{"compound": "trigonal Ti3CNS", "space_group": "P-3m1", "method": "r²SCAN", "minimum Ti–C interatomic distance [Å]": 2.10, "minimum Ti–N interatomic distance [Å]": 2.13, "minimum Ti–S interatomic distance [Å]": 2.47}
{"compound": "triclinic MgFeV(P2O7)2", "space_group": "P1", "method": "r²SCAN+U", "minimum P–O interatomic distance [Å]": 1.49, "minimum Fe–O interatomic distance [Å]": 1.90, "minimum V–O interatomic distance [Å]": 1.96, "minimum Mg–O interatomic distance [Å]": 1.98}